First-principles data

crystal; space group; system; functional; remark; result
thermal ALD of Mo on Mo(110) from Mo(acac)3, then chd; -; doses: 10 Pa for 2 s then 100 Pa for 10 s, with 5 s purges, acac: acetylacetonate, chd: 1,3-cyclohexadiene; a mean-field microkinetic model on optB88-vdW//rev-vdW-DF2 (worse than guessing on published processes); "this model missed its lab check; the precursor already loosens a ligand as it lands; the model has no sink for the precursor's carbon, so any that stays limits growth; no growth of Mo, with solid C favoured; that may be false, as this functional puts deposition too far uphill"; "net Mo growth per cycle (100 °C) 0.00 atoms/nm²; net Mo growth per cycle (200 °C) 0.00 atoms/nm²; net Mo growth per cycle (300 °C) 0.00 atoms/nm²; net Mo growth per cycle (400 °C) 0.00 atoms/nm²"
aniline adsorbed on amorphous HfO2 with 6.7 OH per nm²; -; intact molecule, surface coverage 0.84 nm^-2; HSE06-D3//r2SCAN+rVV10; "not checked against measurements; one small patch, and a learned potential made the glass"; adsorption energy (negative if bound) -1.51 eV
quartz (silicon(IV) oxide); P3_221; B-C pair (B_{Si}–C_{O}), charge 0, spin 1/2, about C1 symmetry, nucleus: Si with 3 O at 1.62 to 1.63 Å and 1 C at 1.85 Å, 1.85 Å from the atom with the most spin; HSE06; the isotropic part lacks core polarization; "principal ²⁹Si hyperfine value (smallest in size) 48.7 MHz; principal ²⁹Si hyperfine value (middle in size) 57.2 MHz; principal ²⁹Si hyperfine value (largest in size) 60.2 MHz"
InGaZnO4 in the amorphous phase; -; "Ga atom (neighbours O at 1.86, 1.92, 1.96 and 1.98 Å; nearest metal Zn at 2.71 Å; 1.91 Å from the defect) with the most spin in its sphere at an O vacancy (charge +1; the missing O was bonded to 1 In, 1 Ga and 2 Zn; nearest metals Zn at 1.6 Å, Ga at 1.9 Å, Zn at 2.3 Å, In at 3.0 Å and Ga at 3.2 Å)"; r2SCAN; "a learned potential made the glass; the structure isn't a minimum in HSE06; this form is never the stable one in HSE06"; "net s spin on the atom (in its PAW sphere) 0.059 electrons; net p spin on the atom (in its PAW sphere) 0.078 electrons; net d spin on the atom (in its PAW sphere) 0.014 electrons"
elemental silicon; -; H-O pair (H_{i}–O_{i}), Cs geometry, charge q = +1; r2SCAN; -; "mean distance from H to 2 Si neighbours (for the defect's H, 64-site cell, one k-point) 1.600 Å; mean distance from O to 2 Si neighbours (for the defect's O, 64-site cell, one k-point) 1.635 Å; net spin moment 0 μB"
clean ruthenium (0001) surface; -; "TiCl4 adsorbed on a full inhibitor layer of acetylacetone (enol) (bound by Hacac → C5H7O2* + ½ H2; 2.5 per nm²), less one molecule per cell,, 1.57 nm² supercell"; transition-state theory on rev-vdW-DF2//r2SCAN+rVV10; "not checked against measurements; with estimated vibrations"; "Arrhenius activation energy of molecular desorption (250 °C) 1.08 eV; log10 of the rate constant of molecular desorption in s⁻¹ (150 °C) 4.7; log10 of the rate constant of molecular desorption in s⁻¹ (250 °C) 7.1; log10 of the rate constant of molecular desorption in s⁻¹ (350 °C) 8.8"